First-principles data

Compound, Case, Functional, Remark, Result
"HfO2(001) (monoclinic, clean surface)", "surface Hf atom (bonded to 4 O and 2 H, and to Si of the adsorbate; 0.8 Å below the adsorbate-free surface's top heavy atom) beside intact adsorbed trisilylamine, coverage 0.95 per nm²", r2SCAN+rVV10, "the surface is metastable, as it has a lower form; at best metastable, as a reacted form is lower; a bond of the surface opens", shortest Hf–O bond 1.90 Å; largest bond length d(Hf–O) 2.20 Å; shortest Hf–H bond 2.03 Å; largest bond length d(Hf–H) 2.07 Å; Hf–Si bond length to the adsorbate 2.94 Å
hydroxylated (101) face of α-cristobalite SiO2 with 4.9 OH nm⁻² present as single silanols, "band of the bend of OH bonded to Si (the lower in wavenumber of 2 such; one mode per cell) at the reacting site before the step O-Ru(C5H5)* + H2O + H2O → O-Ru(OH)* + CpH + H2O (earlier: RuCp2 binds at O-H and loses Cp as CpH), 1.6 nm² cell", PBEsol, such values missed their lab check in r2SCAN+rVV10, harmonic frequency 1002 1/cm